r²SCAN gives Ca2Pd3Au9 (space group C222) a cell volume per atom of 18.8 Å³/atom.
r2SCAN+U predicts that triclinic KMn(HSO4)(SO4)·2H2O (space group P1, triclinic) has an effective mass of electrons of 0.53 mₑ.
r2SCAN+rVV10 predicts that monoclinic Sn2PdCl6 (space group P2_1/c, monoclinic) has an average Bader charge of Pd of 0.70 e, an average Bader charge of Sn of 1.35 e and an average Bader charge of Cl of -0.57 e.
r2SCAN+rVV10 gives C14H18O3 (space group P1) a cell volume per atom of 8.4 Å³/atom.
r²SCAN predicts that MnAuAsO (space group P4/nmm) has a density of states at the Fermi energy including spin-orbit interaction of 0.41 per eV per atom.
HSE06 gives tetragonal RaSiAs2 (space group I-42d, tetragonal) a calculated Eg^dir of 1.19 eV, a calculated band-gap energy (incl. SOC) of 1.17 eV and a calculated minimum direct band gap with spin-orbit coupling of 1.17 eV.
HSE06 gives monoclinic Ac2SmTl3Se6 (space group C2/m, monoclinic) (remark: 4f levels left out) a calculated band gap Eg of 2.15 eV.
r²SCAN gives the 151Eu Mössbauer spectrum of hexagonal Mg3Eu4H14 (space group P-62m, hexagonal) a ⟨δ⟩ relative to EuF3 of -10.4 mm/s.
r2SCAN+rVV10 gives triclinic C12H19Cl3O3Si2 (space group P-1, triclinic) an average Bader charge of H of 0.04 e, an average Bader charge of Si of 2.94 e, an average Bader charge of C of -0.07 e, an average Bader charge of O of -1.17 e and an average Bader charge of Cl of -0.77 e.
r²SCAN predicts that AuRhO2 (space group P63/mmc) has an effective mass of electrons of 0.57 mₑ.
r2SCAN+rVV10 predicts that monoclinic PdKI6 (space group C2/m, monoclinic) has a heat of formation of -0.44 eV/atom.
r²SCAN predicts that monoclinic Au6MgY (space group C2/m, monoclinic) has a principal EFG component Vzz at the Y site of 1.77 ×10²¹ V/m², a (Vxx − Vyy)/Vzz at the Y site of 0.88, a principal EFG component Vzz at the Mg site of -0.39 ×10²¹ V/m², a (Vxx − Vyy)/Vzz at the Mg site of 0.49, an unsigned quadrupole coupling constant (QCC) of Mg of 1.87 MHz and a frequency of the uppermost Mg NQR line of 0.537 MHz.